Calculated properties

α-aluminum(III) oxide, point defect Ru_{i}, charge +3, spin 1/2, about C1 symmetry, nucleus: Al with 6 O at 1.85 to 1.99 Å, 3.37 Å from the atom with the most spin, the lower in isotropic coupling's size of 2 such by r2SCAN on HSE06 geometries => ²⁷Al quadrupolar coupling constant 1.42 MHz, integrated spin magnetization in the atom's Voronoi volume 0.003 electrons